DFT results

Within PBEsol, half-Heusler VFeSb (under biaxial strain of -2.4% in the (001) plane, other dimensions fixed) is found to have a mean distance to the nearest neighbour of 2.438 Å, a shortest distance from V to its first shell of neighbours of 2.438 Å and a longest distance from V to its first shell of neighbours of 2.438 Å.
AgNi4Sn (space group F-43m, no. 216) was studied in WC, where its calculated band gap equals 0.00 eV.
Within PET-OMAD-S (machine-learned potential), ScInN2 (space group R-3m) (+1.5% biaxial strain in the (0001) plane) is found to have a volume of 12.1 Å³/atom.
Within r2SCAN, ordered Sr0.25Ca0.75S (space group R-3m, no. 166) (remark: without LO-TO splitting) is found to have a highest zone-center phonon of 327 cm-1.
SnSiC (space group P-3m1) was studied in MS1, where its volume equals 18.0 Å³/atom.
KIBr2 (space group P63/mmc) was studied in LDA, where its formation energy equals -1.33 eV/atom.
TaW5Rh2 (space group P-4m2, no. 115) was studied in MACE-MPA-0 (machine-learned potential) (remark: without LO-TO splitting), where its highest zone-center phonon equals 164 cm-1.
BaAgZn2Ga (space group Imm2, no. 44) was studied in LDA, where its formation energy equals -0.24 eV/atom.
Rb2Ga2SiGe (space group P-6m2, no. 187) (under biaxial strain of +2% in the (0001) plane) was studied in PBEsol, where its lowest optical phonon at the zone centre (negative if imaginary) equals 42.37 cm⁻¹.
Within PBEsol, Al2AsSb (space group P3m1) (-1% biaxial strain in the (0001) plane) is found to have an energy relative to the unstrained cell of 2.235 meV/atom and a mean in-plane stress, positive in tension of -1.384 GPa.
Hf3SnO8 (space group I-42m, no. 121) was studied in r2SCAN, where its volume equals 11.2 Å³/atom.
IrSnTe (space group P21/c, no. 14) (under biaxial strain of -1.5% in the (001) plane) was studied in HISS+SOC, where its calculated band gap equals 0.68 eV.
HfTiCu (space group P4/nmm, no. 129) was studied in PBEsol+DMFT, where its largest lasting moment of a d shell in the paramagnet equals 0.097 μB, its largest instantaneous moment of a d shell equals 1.669 μB and its mass enhancement of the quasiparticles equals 1.080.
Sr2ZnO2Br2 (space group C2/m, no. 12) (constrained to the Sr2ZnO2I2 lattice) was studied in r²SCAN+D3(BJ)-ATM (remark: without LO-TO splitting), where its highest zone-center phonon equals 668 cm-1.
AgSbS3 (space group Cmcm) was studied in PBEsol, where its bulk modulus equals 62 GPa.
Within r²SCAN+rVV10, CsClF6 (space group R-3m, no. 166) (uniaxially strained by -1% along [11-20]) is found to have a calculated smallest direct gap of 3.569 eV.
ordered Cd0.5Zn0.5S (space group Pmn21, no. 31) (constrained to the HgZnS2 lattice) was studied in r²SCAN+SOC, where its calculated band gap equals 1.90 eV.
Within r2SCAN, In5PN2Sb2 (space group C2/m, no. 12) (remark: doubtful: it relaxed to a cell whose proportions differ from the given one's by over 8%) is found to have a volume of 20.5 Å³/atom.
ordered Rb0.5Li0.5Cl (space group P4/nmm, no. 129) was studied in PBEsol (remark: without LO-TO splitting), where its highest zone-center phonon equals 396 cm-1.
BaIn2AgZn (space group I4mm) (on the lattice of BaMg2AgZn) was studied in LDA, where its density of states within about 0.2 eV of the Fermi level equals 0.533 states/eV per atom.
C11b Cr2Al (space group I4/mmm, no. 139) (under biaxial strain of -0.8% in the (110) plane) was studied in r2SCAN, where its strain normal to the (110) plane equals 0.505 %.
Within PBEsol, SrPbSSe (space group P4/mmm) is found to have a lowest optical phonon at the zone centre (negative if imaginary) of -32.42 cm⁻¹.
delafossite YCuO2 (space group R-3m) was studied in HSE06, where its calculated band gap equals 3.91 eV. When YCuO2 (phase not stated) is measured, the optical gap is 3.5 eV.
Ca2Pd2Cu (space group Immm) was studied in r2SCAN, where its formation energy equals -0.58 eV/atom.